Re3Ni2Ir (Pmma); r2SCAN; signed spin polarisation of the current (majority +, minority −): 0.00 %; minimum plasma energy ħω_p over all directions: 2.90 eV; free-carrier plasma frequency along the direction where it is highest: 4.22 eV; resistivity × mean free path (ρλ): 12.9 10⁻¹⁶ Ω m²; resistivity–mean free path product along the most favorable axis: 9.8 10⁻¹⁶ Ω m²; resistivity scaling figure of merit ρ0 × λ (worst axis): 17.0 10⁻¹⁶ Ω m²
orthorhombic CoFeLu (Imma); r2SCAN; signed spin polarisation of the current (majority +, minority −): 28 %; minimum plasma energy ħω_p over all directions: 3.55 eV; free-carrier plasma frequency along the direction where it is highest: 4.07 eV; resistivity × mean free path (ρλ): 16.1 10⁻¹⁶ Ω m²; resistivity–mean free path product along the most favorable axis: 12.8 10⁻¹⁶ Ω m²; resistivity scaling figure of merit ρ0 × λ (worst axis): 18.7 10⁻¹⁶ Ω m²
orthorhombic ruthenium monosilicide (Pnma); r2SCAN; signed spin polarisation of the current (majority +, minority −): 0.00 %; minimum plasma energy ħω_p over all directions: 3.36 eV; free-carrier plasma frequency along the direction where it is highest: 3.59 eV; resistivity × mean free path (ρλ): 13.7 10⁻¹⁶ Ω m²; resistivity–mean free path product along the most favorable axis: 12.9 10⁻¹⁶ Ω m²; resistivity scaling figure of merit ρ0 × λ (worst axis): 14.6 10⁻¹⁶ Ω m²
Co3Si (P63/mmc); r2SCAN; signed spin polarisation of the current (majority +, minority −): 74 %; minimum plasma energy ħω_p over all directions: 4.04 eV; free-carrier plasma frequency along the direction where it is highest: 5.92 eV; resistivity × mean free path (ρλ): 12.0 10⁻¹⁶ Ω m²; resistivity–mean free path product along the most favorable axis: 8.5 10⁻¹⁶ Ω m²; resistivity scaling figure of merit ρ0 × λ (worst axis): 15.1 10⁻¹⁶ Ω m²